Task: estimate the EAM (force field) result for NiPd2Co (P2/m) (remark: without LO-TO splitting).
Answer: highest phonon wavenumber at q = 0 (without LO–TO splitting) 262 1/cm

Task: estimate the DFT (PBEsol) result for CuLi2TlS2 (P-6m2).
Answer: calculated density 5.348 g cm⁻³, average nearest-neighbor distance 2.700 angstrom, a 4.540 angstrom, unit-cell parameter c 6.017 angstrom and mean Tl-site bond distance (CN = 3) 2.621 angstrom

Q: What does r2SCAN+D3(BJ) give for AlGaP2N4 (Pmm2)?
A: The calculated band gap Eg is 0.00 eV.

Q: What does DFT (PBE) give for Al2TiLa3O9 (P4/mmm)?
A: The enthalpy of formation is -3.25 eV atom⁻¹.

Task: estimate the optB88-vdW result for Al4P3As (Amm2) (on the lattice of Ga4P3As).
Answer: calculated lowest direct band-gap energy E_dir 1.593 eV

Task: estimate the DFT (PBE) result for Sn2CuAu (Pmma).
Answer: D(E) averaged from about 0.2 eV below to about 0.2 eV above EF 0.350 states/eV per atom

Q: What does PET-MAD-S 1.6 (machine-learned potential) give for InSc2BN4 (P2/m)?
A: The softest optical mode frequency at q = 0 (negative if unstable) is -118.3 1/cm.

Task: estimate the r2SCAN meta-GGA result for TaNbN2 (Imm2) (remark: doubtful: it includes the strain energy of another functional's geometry).
Answer: enthalpy of formation -1.25 eV atom⁻¹

Task: estimate the DFT (PBEsol) result for Cr3Si-type NiV3.
Answer: atomic volume 12.3 Å³ per atom

Task: estimate the HSE06@PBE result for AlGa5P6 (C222).
Answer: calculated band gap Eg 2.27 eV

Task: estimate the MACE-MPA-0 (machine-learned potential) result for Hf2GeSiO8 (I-4) (+3% uniaxial strain along [100], other dimensions held).
Answer: strain-induced change in total energy 11.37 meV per atom and σ_uniaxial (tensile > 0) 11.60 GPa

Q: What does DFT (PBE) give for SnSrS3 (Pnma) (+4.5% uniaxial strain along [100])?
A: The calculated lowest direct band-gap energy E_dir is 1.059 eV.

Q: What does LDA+U give for Mn2Y2O7 (Fd-3m) (spins alternating (001) planes)?
A: The calculated lowest direct band-gap energy E_dir is 1.715 eV.

Task: estimate the DFT (PBE) result for HfZr2CN2 (Imm2).
Answer: longest center-to-vertex distance in the Hf coordination polyhedron 2.306 angstrom

Task: estimate the vdW-DF result for Ti2N2O (Cmc2_1) (-3% uniaxial strain along [100]).
Answer: strain-induced change in total energy 4.769 meV per atom and σ_uniaxial (tensile > 0) -2.920 GPa

Q: What does PBE+U give for MnAu2O3 (Pmmn)?
A: The total magnetic moment per atom is 0.00 μB/atom.